Simulation summary

According to r2SCAN+rVV10, a Si atom (bonded to 2 N and 2 C) of intact adsorbed SiMe2(NMe2)2 on am-Al<sub>2</sub>O<sub>3</sub> with a surface OH concentration of 7.2 per nm² (coverage 0.90 per nm²) (remark: one small patch, and a learned potential made the glass; the surface is metastable, as it has a lower form) has a minimum Si–N bond length of 1.76 Å, a longest Si–N bond of 1.83 Å, a minimum Si–C bond length of 1.84 Å, a longest Si–C bond of 1.88 Å and a height above the topmost non-hydrogen atom of the adsorbate-free surface of 1.0 Å. At the rev-vdW-DF2 level, an adlayer of SiCl on Si-terminated MnP-type RhSi(011) (axes b < a < c) (1.58 nm² cell) shows a Φ at 6.3 adsorbates per nm² of 5.36 eV, a mean Bader partial charge summed over each adsorbate, at 6.3 adsorbates per square nanometer of 0.24 e, a Φ at 7.6 adsorbates per nm² of 5.27 eV, a mean Bader partial charge summed over each adsorbate, at 7.6 adsorbates per square nanometer of 0.15 e, a Φ at 10.1 adsorbates per nm² of 5.39 eV and a mean Bader partial charge summed over each adsorbate, at 10.1 adsorbates per square nanometer of 0.14 e.